Ba3Zn2As4 (C2/m) / WC (remark: doubtful: it includes the strain energy of another functional's geometry) / E_form -0.86 eV per atom
ordered Si2.5Ge0.5C2 (Cm) / PET-OMAD-S (machine-learned potential) (remark: without LO-TO splitting) / highest-frequency Γ mode without LO–TO splitting 806 1/cm